Calculated properties

HISS predicts that regular network O atom close to the interface of amorphous HfO2 on amorphous InGaZnO4 (5.7 Å into the amorphous HfO2 from interface 1, total charge +1, reaction: O-H → H on another O, sought towards the channel's middle) (remark: one path at one site in one model; an end point may not be fully relaxed; the path dips below its end; not checked against measurements) has a reverse barrier of 0.34 eV and a reaction energy (final less initial state) of 0.34 eV.
HSE06-D3(BJ)//r²SCAN+rVV10 predicts that the etch step (*Si)GeCl3 + Cl(g) → *Si• + GeCl4(g) (Cl• breaking the last Ge-Si back bond, from the Ge side; once the site has reacted with 2 Cl2; Ge in place of the reacting Si atom) on silicon (100)-(2×1) with a single chlorine on each dimer atom (1.18 nm² slab cell) (remark: this method missed its lab check on barriers; a lower path may exist; includes the strain of a crowded layer; its electronic state is in doubt; semilocal DFT tends to lower or remove radicals' barriers) has a reverse barrier (from the adsorbed products) of 4.21 eV.